First-principles data

orthorhombic PbGePBr (Pmn21), -1% (010) biaxial strain; HSE06@PBE; computed bandgap 0.7 eV
tetragonal ordered Hf0.25Zr0.75O2 (P-4m2), +3.6% shear deformation between [110] and [001]; HSE06@PBE; computed Eg (direct) 6.196 eV